{"compound": "LiFePO₄ (lithium iron(II) phosphate)", "space_group": "Pnma", "method": "r2SCAN+U", "electron effective mass along the b axis [mₑ]": 3.8, "electron effective mass along a [mₑ]": 5.7, "effective mass of electrons along the crystallographic c axis [mₑ]": 11}
{"compound": "Rb₂SrPu₃O₁₂", "space_group": "P1̄", "method": "r²SCAN", "electron m* at 21° relative to the a–b plane normal [mₑ]": 3.9, "electron mass 6° off the [11̄0] direction [mₑ]": 8.1}
{"compound": "Mg₅NiO₆", "space_group": "C2/m", "method": "r2SCAN+U", "conduction-band effective mass at 2° from the a axis [mₑ]": 24, "electron effective mass along the b axis [mₑ]": 27}
{"compound": "Li₄MgSeO₆", "space_group": "C2", "method": "r²SCAN", "electron mass 3° off the [101] direction [mₑ]": 0.60, "electron effective mass along the b axis [mₑ]": 0.76, "electron mass 3° off the [101̄] direction [mₑ]": 1.2}
{"compound": "Rb2LaNpSe4", "space_group": "P2/m", "method": "r2SCAN+rVV10", "electron effective mass along the b axis [mₑ]": 0.37, "electron mass 9° off the [101] direction [mₑ]": 0.69, "electron mass 4° off the [101̄] direction [mₑ]": 1.0}
{"compound": "Ti₂I₃Cl₃", "space_group": "Amm2", "method": "r2SCAN+U+rVV10", "electron effective mass along a [mₑ]": 2.9, "effective mass of electrons along the crystallographic c axis [mₑ]": 10, "electron effective mass along the b axis [mₑ]": 21}
{"compound": "CsKLi₄Sb₂", "space_group": "Pmm2", "method": "r2SCAN+rVV10", "electron effective mass along the b axis [mₑ]": 0.24, "effective mass of electrons along the crystallographic c axis [mₑ]": 0.30, "electron effective mass along a [mₑ]": 0.49}
{"compound": "LaYTi2O6", "space_group": "Pmc21", "method": "r2SCAN+U", "effective mass of electrons along the crystallographic c axis [mₑ]": 1.7, "electron effective mass along the b axis [mₑ]": 1.9}
{"compound": "CaU2O6", "space_group": "Immm", "method": "r2SCAN+U", "effective mass of electrons along the crystallographic c axis [mₑ]": 1.3, "electron effective mass along the b axis [mₑ]": 2.3, "electron effective mass along a [mₑ]": 3.6}
{"compound": "C₁₄H₈O₃", "space_group": "C2/c", "method": "r2SCAN+rVV10", "electron effective mass along the b axis [mₑ]": 2.0, "conduction-band effective mass at 13° from the a axis [mₑ]": 2.8, "electron m* at 13° relative to the a–b plane normal [mₑ]": 3.8}
{"compound": "CuP2TeO8", "space_group": "P21/m", "method": "r²SCAN", "electron mass 10° off the [101] direction [mₑ]": 4.3, "electron effective mass along the b axis [mₑ]": 12, "conduction-band effective mass at 26° from the a axis [mₑ]": 50}
{"compound": "Au₂SnS₃", "space_group": "Cmc2₁", "method": "r2SCAN+rVV10", "electron effective mass along the b axis [mₑ]": 0.42, "effective mass of electrons along the crystallographic c axis [mₑ]": 0.47, "electron effective mass along a [mₑ]": 0.79}